Simulation summary

## rutile TiO2 with 3 Ta for Ti and 1 Li for Ti in 16 formula units, lowest arrangement found, stress-free, space group Cm, the ideal rutile cell's axes a ≤ b
PBEsol on r2SCAN+rVV10 geometries results
remark: not checked against measurements; the rutile cell can't hold a distortion that may lower it
mean Born effective charge of Ta along a: 7.80 e
mean Born effective charge of Ta along b: 7.80 e
mean Born effective charge of Ta along c: 7.62 e
mean Born effective charge of Ti along a: 5.94 e
mean Born effective charge of Ti along b: 5.94 e
mean Born effective charge of Ti along c: 7.47 e